{"formula": "pristine Si(001)(2×1)", "case": "reaction AsH2C(CH3)3(g) → AsHC(CH3)3* + H* (dissociative adsorption) at facing atoms of two dimer rows (bare Si and bare Si), 2.36 nm² cell", "xc": "r2SCAN+rVV10", "remark": "its k-points omit Γ, so the gap may be too wide", "position of the slab's highest filled level on the vacuum scale prior to the reaction step [eV]": -5.35, "vacuum-referenced LUMO level of the slab prior to the reaction [eV]": -4.77}
{"formula": "oxidation of the Ge–S bond in the GeS₂ cluster model GeH₂(OH)-SGeH₃ by H₂O₂ in aqueous solution", "case": "3 further explicit waters, etchant at 1 mol/L, multistep oxidation", "xc": "ωB97M-V/SMD//B3LYP-D4", "remark": "this method missed its lab check; the change with temperature is unreliable; leaves out a competing branch in which the oxidant splits; B3LYP-D4 and ωB97M-V disagree, so the saddle may be misplaced; probably too high, as this functional overestimates saddles with a long O-O bond", "Gibbs free energy of activation ΔG‡ at 80 °C for the greatest climb from the reactants or any previously reached minimum [kJ/mol]": 175.7, "base-10 logarithm of the per-bond Eyring rate in s⁻¹ at 80 °C and an etchant concentration of 1 mol L⁻¹": -13.1}
{"formula": "quartz (SiO₂)", "sg": "P3₂21", "case": "germanium-carbon pair (GeSi–CO), charge -1, spin 1/2, about C1 symmetry", "xc": "DD-PBE0 on HSE06 geometries", "spin population summed over all C atoms [electrons]": 0.83, "spin population summed over all Ge atoms [electrons]": 0.03, "spin population summed over all O atoms [electrons]": 0.10, "spin population summed over all Si atoms [electrons]": 0.04}
{"formula": "TiN", "sg": "Fm3̄m", "case": "diffusion of interstitial zinc", "xc": "r2SCAN meta-GGA", "Bader charge of Zn in the lowest-energy configuration [e]": 0.84, "μ(Zn) in the lowest-energy state [μ_B]": 0.0, "defect relaxation volume in the ground state [Å³]": 19.0, "shortest Zn–N interatomic distance in the most stable configuration [Å]": 1.90, "shortest Zn–Ti interatomic distance in the most stable configuration [Å]": 2.24}
{"formula": "KTaO₃ crystallized in a perovskite lattice", "case": "(001) film at +3% biaxial strain, space group Amm2, pseudocubic axes a ≤ b", "xc": "PBEsol on r2SCAN+rVV10 geometries", "remark": "not checked against measurements", "average Born effective charge of O along the a axis [e]": -2.77, "average Born effective charge of O along the b axis [e]": -2.77, "average Born effective charge of O along the c axis [e]": -3.15}
{"formula": "adsorbate-free Cu(111)", "case": "F atom (bonded to Al, and to Cu of the surface; one of 2 alike) of intact adsorbed AlF3, coverage 1.14 per nm²", "xc": "r2SCAN ΔSCF on r2SCAN+rVV10 geometries", "remark": "not checked against measurements", "F 1s XPS chemical shift referenced to F bonded to Al in the free AlF₃ molecule after addition of the adsorbate-free surface's work function [eV]": -4.05, "F 1s binding-energy shift excluding final-state relaxation, relative to F bound to Al in gaseous AlF₃ and aligned to the vacuum level by adding the adsorbate-free work function [eV]": -0.67, "screening term in ΔEB(F 1s) relative to Al-bound F in AlF₃(g), with the adsorbate-free work function φ added to the Fermi-referenced EB [eV]": -3.38}
{"formula": "gas-phase ion-pair formation e⁻ + GeMe(NMe2) → Ge(NMe2)⁺ + CH3⁻ + e⁻", "xc": "ωB97M-V//ωB97X-D3(BJ)", "remark": "not checked against measurements", "reaction threshold energy from thermochemistry at 0 K [eV]": 9.06}
{"formula": "amorphous InZnO_x (In/Zn = 5/1)", "case": "In atom (neighbours O at 2.15, 2.18, 2.19, 2.23, 2.29 and 2.45 Å; nearest metal Zn at 3.09 Å; 4.93 Å from the defect) at an O vacancy (charge +1; the missing O was bonded to 3 In; nearest metals In at 1.8 Å, In at 2.0 Å, In at 2.2 Å, In at 3.6 Å and In at 3.6 Å)", "xc": "HSE06 on r2SCAN geometries", "remark": "a learned potential made the glass; this form is never the stable one in HSE06", "Ns↑ − Ns↓ in the atom's PAW sphere [electrons]": 0.001, "p component of the local spin magnetization in the PAW sphere [electrons]": 0.001, "d spin density integrated over the atom's PAW sphere [electrons]": 0.001}
{"formula": "CuAu-I ordered In₀.₅Ga₀.₅As", "case": "arsenic vacancy (VAs), In and Ga in alternate (001) planes (the real alloy is mostly random), charge +1", "xc": "r2SCAN meta-GGA", "remark": "the vacancy's electrons may be shared out unevenly", "mean Bader charge on 2 In atoms at 2.1 Å from the defect centre [e]": 0.49, "mean Bader charge on 2 Ga atoms at 3.0 Å from the defect centre [e]": 0.60, "mean Bader charge on 2 As atoms at 3.9 Å from the defect centre [e]": -0.66, "mean Bader charge on 4 As atoms at 4.0 Å from the defect centre [e]": -0.69, "mean Bader charge on 6 As atoms at 4.3 Å from the defect centre [e]": -0.69}
{"formula": "pristine MgO(100)", "case": "etch step *Mg + *OH + HF(g) → *Mg-F + H2O(g) (HF turning OH into H2O; once the site has reacted with 1 HF), 1.41 nm² cell", "xc": "HSE06-D3(BJ)//r2SCAN+rVV10", "remark": "not checked against measurements", "adsorption energy of the pre-reaction complex (negative if exothermic) [eV]": -1.22, "E_rxn (non-interacting products minus non-interacting reactants) [eV]": -0.20}
{"formula": "erbium-doped ZrO₂ in the polar Pca2_1 phase, Er on 6.25% of cation sites with compensating V_O on 1.56% of O sites", "case": "(111) film at -2% biaxial strain, one quasi-random Zr30Er2O63 cell", "xc": "GGA-PBEsol", "remark": "not checked against measurements", "a-axis lattice constant [Å]": 5.215, "b-axis length [Å]": 5.032, "c-axis lattice constant [Å]": 5.078}
{"formula": "clean C54-TiSi₂(001) surface", "case": "reaction Ru(tmm)(CO)3 → Ru(tmm)(CO)2* + CO* (Ru(tmm)(CO)3 = tricarbonyl(trimethylenemethane)ruthenium) at a full inhibitor layer of acetic acid (bound by AcOH → C2H3O2* + H*; 3.2 per nm²), less one molecule per cell,, 1.57 nm² cell", "xc": "rev-vdW-DF2//r2SCAN+rVV10", "remark": "not checked against measurements; a spectator ligand has slipped on or left its metal; from a constrained structure, not a true saddle; the slab has a lower form", "TS energy relative to separated reactants [eV]": 0.02, "ETS(inhibited) − ETS(uninhibited), each at its best site [eV]": 2.28}
{"formula": "gaseous pentaethoxoniobium (Nb(OEt)5)", "case": "O atom (bonded to C and Nb; one of 5 alike), isolated molecule", "xc": "r2SCAN+rVV10", "r(O-C) [Å]": 1.40, "r(O-Nb) [Å]": 1.91}
{"formula": "MoO₂(HCl)N* → MoO₂N* + HCl* on the Mo/N-terminated β-Mo₂N(001) surface", "xc": "rev-vdW-DF2", "remark": "this method puts whole depositions too far uphill", "reaction energy with each species adsorbed separately [eV]": -0.15}
{"formula": "gas-phase ion-pair formation e⁻ + Zn(OH)(iPr-amd) → Zn(OH)⁻ + iPr-amd⁺ (rearranged) + e⁻", "case": "iPr-amd: N,N'-diisopropylacetamidinato", "xc": "ωB97M-V//ωB97X-D3(BJ)", "remark": "not checked against measurements", "reaction threshold energy from thermochemistry at 0 K [eV]": 7.68}
{"formula": "diamond-cubic Ge", "sg": "Fd-3m", "case": "N on Ge's site, charge -1, no free-carrier scattering", "xc": "r2SCAN + T-matrix and Boltzmann transport", "remark": "this method missed its lab check on dopants that give free carriers; sensitive to a small gap between the defect's levels", "defect concentration nd that lowers κL by 10% at room temperature [cm⁻³]": 2.2e+19, "defect concentration nd that lowers κL by 50% at room temperature [cm⁻³]": 2.8e+20}
{"formula": "the gas-phase dissociation GeH2Br → GeH2 + Br", "xc": "PBE0-D3(BJ)//ωB97X-D3(BJ)", "remark": "not checked against measurements", "bond dissociation energy at 0 K [eV]": 2.61}
{"formula": "wurtzite GaN", "sg": "P6₃mc", "case": "hydrogen-vacancy pair (Hᵢ–V_Ga), charge +1, spin 3/2, about Cs symmetry, nucleus: N with 3 Ga at 1.94 to 1.95 Å, with the most spin, mean of 3 alike", "xc": "HSE06 hybrid DFT", "remark": "a state with opposed spins is lower; the ground state is unsure", "isotropic ¹⁴N hfcc [MHz]": 10.7, "¹⁴N anisotropic hyperfine constant b (A∥ = a + 2b) [MHz]": 12.9, "¹⁴N nuclear quadrupole coupling constant [MHz]": 4.55, "ηQ": 0.02, "local spin population from Voronoi analysis [electrons]": 0.858, "Ns↑ − Ns↓ in the atom's PAW sphere [electrons]": 0.022}
{"formula": "clean InP(001)-2×4 with mixed dimers", "case": "neutral Zn atom on In's site, 2.77 nm² cell", "xc": "rev-vdW-DF2//r2SCAN+rVV10", "remark": "r2SCAN+rVV10 missed its lab check; includes a rearrangement of the surface", "segregation energy from the sixth atomic layer to the second atomic layer (a fourfold site next to one cation) (negative if favourable) [eV]": 0.00}
{"formula": "gaseous As(SiH3)2", "case": "name: bis(silyl)arsenic", "xc": "binary-encounter-Bethe (BEB) theory on Hartree-Fock orbitals with an ωB97M-V threshold", "remark": "not checked against measurements", "total electron impact ionisation cross-section at 10 eV [Å²]": 0.205, "total electron impact ionisation cross-section at 12 eV [Å²]": 1.09, "total electron impact ionisation cross-section at 15 eV [Å²]": 3.00, "total electron impact ionisation cross-section at 20 eV [Å²]": 6.31, "total electron impact ionisation cross-section at 30 eV [Å²]": 10.5, "total electron impact ionisation cross-section at 50 eV [Å²]": 12.9}
{"formula": "interstitial H in amorphous In-Ga-Zn oxide (In:Ga:Zn = 3:1:1)", "case": "charge -1, as a hydroxyl whose O is bonded to Zn at 2.05 Å, In at 2.21 Å, In at 2.50 Å, with the next O 1.76 Å from H", "xc": "r2SCAN meta-GGA", "remark": "a learned potential made the glass; this method's wavenumbers just missed their lab check", "ω(O-H), harmonic stretch [cm-1]": 3421, "oxygen–hydrogen bond length [Å]": 0.979, "QTAIM charge of H [e]": 0.62}
{"formula": "ordered Hf₀.₅Zr₀.₅O₂", "sg": "Pc", "case": "hafnium-site platinum (PtHf), an ordered alloy, in its lowest form at each charge", "xc": "DD-r2SCAN", "remark": "the supercell may bias an open shell's anisotropy; not checked against measurements", "dΔE_f/dε for (001) in-plane biaxial strain (positive in tension), q = -1, εF = 0 at the VBM [meV/%]": 22, "formation energy change per unit tensile strain under [100] uniaxial stress, q = -1, EF at the valence band maximum [meV/%]": 7}
{"formula": "reaction TiCpCl2* → TiCl2* + (Cp)* on Al-terminated γ-TiAl(110)", "xc": "harmonic transition-state theory on rev-vdW-DF2", "remark": "this method missed its lab check on barriers", "log10 of the forward rate coefficient in s⁻¹ at 200 °C": -0.5, "log10 of the forward rate coefficient in s⁻¹ at 300 °C": 1.9, "log10 of the forward rate coefficient in s⁻¹ at 400 °C": 3.7, "log10 of the reverse reaction rate per site in s⁻¹ at unit coverages and 300 °C": 7.7}
{"formula": "amorphous Si3N4 with 4.3 NH2 and 4.3 NH per nm²", "case": "reaction OctPO3H2 → C8H18O3P* + H* (by O-H scission, opening one of the surface's Si-N bonds; OctPO3H2 = octylphosphonic acid), 2.33 nm² cell", "xc": "rev-vdW-DF2//r2SCAN+rVV10", "remark": "r2SCAN+rVV10 missed its lab check on barriers; a higher saddle may lie on the way; its edge-sharing tetrahedra may be unusually reactive; one patch of a glass that a learned potential made; the slab has a lower form", "Ea from the adsorbed state [eV]": 0.09, "TS energy relative to separated reactants [eV]": -1.64, "largest on-path barrier, referenced to a local minimum along the path [eV]": 0.20}
{"formula": "V_O defect in amorphous InGaZnO₄ with a low density of 5.53 g/cm³", "case": "168-atom sample no. 8", "xc": "HSE06 hybrid DFT", "remark": "a learned potential made the glass; not checked against measurements; the RPA puts such levels lower in energy", "CTL (+2/0) depth from the CBM, most stable site at each charge [eV]": 0.15}
{"formula": "clean (110) surface of molybdenum", "case": "one impact of a neutral 5 eV F atom, incident along the normal, aimed at a point 0.1 Å from the highest Mo atom, on a line that passes 0.10 Å from Mo at the top and 1.47 Å from Mo 2.1 Å below the top, slab at 0 K, at the moment of the greatest force on the projectile", "xc": "RPBE on r2SCAN geometries", "remark": "not checked against measurements; one trajectory, not a mean", "potential energy change ΔE_pot from the resting slab and far-off projectile [eV]": 4.61}
{"formula": "a free-standing (100) film of 3 cation layers cut from tetragonal (P42/nmc) ZrO2", "case": "indexed on a 3.6 × 3.6 × 5.2 Å cell, bare", "xc": "LDA on r2SCAN+rVV10 geometries", "remark": "not checked against measurements", "energy of the uncleaved crystal above the bulk monoclinic phase (space group P21/c) [meV per cation]": 54.7}
{"formula": "rutile GeO₂", "case": "vacancy-silicon pair (VO–SiGe), charge +2, atom: Ge with 5 O at 1.77 to 1.87 Å, 2.1 Å from the defect", "xc": "PBEsol ΔSCF on r2SCAN geometries", "remark": "such values missed their lab check", "Ge 2p binding energy shift with respect to the pristine bulk [eV]": 0.98}
{"formula": "an adatom of Si on free-standing monolayer 2H-WSe2", "xc": "r2SCAN+rVV10", "remark": "the carrier is lower when delocalised; such values missed their lab check", "trap level Et − Ev (0/-) [eV]": 2.05, "trap depth Ec − Et (0/-) [eV]": -0.34, "(0/-1) transition level referenced to vacuum [eV]": -3.30}
{"formula": "reaction of [Cr(H₂O)₆]³⁺ with HO₂⁻ in water to give [Cr(HO₂)(H₂O)₅]²⁺ and H₂O", "case": "ligand, in any protonation state: peroxide", "xc": "ωB97M-V/SMD//B3LYP-D4 with no outer waters", "remark": "this method missed its lab check; the method's mean absolute error on like measurements is 8.1 log units", "log K for binding at 25 °C": 22.7, "standard molar Gibbs energy of reaction at 25 °C [kJ/mol]": -129.5}
{"formula": "polar o-Hf₀.₅Zr₀.₅O₂ with 6.25% of the cations replaced by Si", "case": "clamped to the polar phase's (001) plane at -2% biaxial strain, in its own lowest orientation, one quasi-random Hf15Zr15Si2O64 cell", "xc": "GGA-PBEsol", "remark": "not checked against measurements", "shortest pseudocubic lattice parameter [Å]": 4.918, "pseudocubic lattice parameter bpc, with apc ≤ bpc ≤ cpc [Å]": 5.091, "longest pseudocubic lattice parameter [Å]": 5.177}
{"formula": "Ge monolayer on Si(001)-(2×1), bare except at the reaction site", "case": "reaction SiHCl2* → SiCl2* + H* (decomposition of an adsorbed fragment; the group's H moves to a surface Ge atom that is two bonds from its site, and its Si atom bonds to a surface Ge atom that is three or more bonds from its site) at the two atoms of one dimer (Ge-SiHCl2 and Ge-H), 2.36 nm² cell", "xc": "r2SCAN+rVV10", "remark": "a bare dimer is flat rather than buckled in some state; its electronic state is in doubt", "ZPE contribution to the activation energy [eV]": -0.03}